Simulation summary

Compound, Theory, Remark, Result
Hf₀.₆Al₀.₄O₁.₈/InP interface, r²SCAN with hybrid band edges, a learned potential made the glass; this method failed its lab check, electron barrier height 2.745 eV; hole barrier height 2.508 eV
film of Mo₂C on Ge(111), r²SCAN with HSE06 band edges, this method failed its lab check, barrier height ΦBn 0.58 eV; barrier height ΦBp 0.07 eV
hexagonal SrPd₅(0001) on top of trigonal TiS₂(0001), r²SCAN+rVV10 with HSE06 band edges, this method failed a lab check: a barrier's change between two metals on one substrate, barrier height ΦBn 0.25 eV; barrier height ΦBp 0.36 eV
the interface of Al(001) on Ge(001), HSE06, an idealized interface; the same calculation in r2SCAN failed its lab check, "barrier height for electrons (ΦB,n) 0.41 eV; p-type Schottky barrier height 0.34 eV"
cubic LaMg₂(111) on top of grossite CaAl₄O₇(100), r²SCAN+rVV10 with HSE06 band edges, this method failed a lab check: a barrier's change between two metals on one substrate, barrier height ΦBn 0.67 eV; barrier height ΦBp 5.21 eV
tetragonal W₅Si₃(100) on top of cubic Sc₂O₃(100), r²SCAN+rVV10 with HSE06 band edges, this method failed a lab check: a barrier's change between two metals on one substrate, barrier height ΦBn 1.46 eV; barrier height ΦBp 4.22 eV
hexagonal Tb(0001) on top of rhombohedral InSe(0001), r²SCAN+rVV10 with HSE06 band edges, this method failed a lab check: a barrier's change between two metals on one substrate; 4f levels left out, barrier height ΦBn 0.66 eV; barrier height ΦBp 0.47 eV
film of VNi₃ on BeTe(001), r²SCAN with HSE06 band edges, this method failed its lab check, barrier height ΦBn 2.32 eV; barrier height ΦBp 0.09 eV
film of Ta on ZnTe(110), r²SCAN with HSE06 band edges, this method failed a lab check: a barrier's change between two contacts on one III–V crystal; this method failed a lab check: a barrier's change between two nitrides or other such compounds on Si or Ge, barrier height ΦBn 0.99 eV; barrier height ΦBp 0.97 eV
tetragonal VNi₃(001) on top of cubic ZrOS(100), r²SCAN+rVV10 with HSE06 band edges, this method failed a lab check: a barrier's change between two metals on one substrate, barrier height ΦBn 0.85 eV; barrier height ΦBp 2.63 eV
cubic ScPd₃(100) on top of trigonal CaMg₂Sb₂(0001), r²SCAN+rVV10 with HSE06 band edges, this method failed a lab check: a barrier's change between two metals on one substrate, barrier height ΦBn 0.55 eV; barrier height ΦBp 0.63 eV
film of Ti₃Au on Si(110), r²SCAN with HSE06 band edges, this method failed its lab check, barrier height ΦBn 0.23 eV; barrier height ΦBp 0.89 eV